Simulation summary

r2SCAN+rVV10 gives F-43m YPtSb(100) on P63/mmc InGaO3(10-12) a work of separation of 2.03 J/m², a shortest distance across of 2.13 Å and an interface dipole of -1.23 eV.
r2SCAN+rVV10 predicts that a Rb2CaH4(001)/Cu2O(110) stack has a work of separation of 1.25 J/m², a shortest distance across of 1.47 Å and an interface dipole of -2.48 eV.
r2SCAN+rVV10 predicts that an orthorhombic BaTiO3(100)/SrZn2As2(10-11) stack has a work of separation of 1.20 J/m², a shortest distance across of 2.29 Å and an interface dipole of 0.0161 eV.
r2SCAN+rVV10 predicts that R-3m Th3N4(0001) on F-43m ZnSe(111)A has a work of separation of 1.51 J/m², a shortest distance across of 2.01 Å and an interface dipole of -0.887 eV.
r2SCAN+rVV10 gives a Hf3Te2(001)/Ir(100) stack, lattice match 3 a work of separation of 1.61 J/m², a shortest distance across of 2.51 Å and a contact potential of -1.63 eV.
r2SCAN+rVV10 gives a Zr(10-10)/PtSi(101) stack a work of separation of 4.23 J/m², a shortest distance across of 2.63 Å and a contact potential of -1.31 eV.
r2SCAN+rVV10 gives F-43m CdTe(100) on P4mm BaTiO3(100), fit 2 a work of separation of 0.596 J/m², a shortest distance across of 2.19 Å and an interface dipole of 2.65 eV.
r2SCAN+rVV10 gives a TaS3(10-2)/Au(100) stack a work of separation of 0.740 J/m², a shortest distance across of 2.38 Å and a contact potential of -0.455 eV.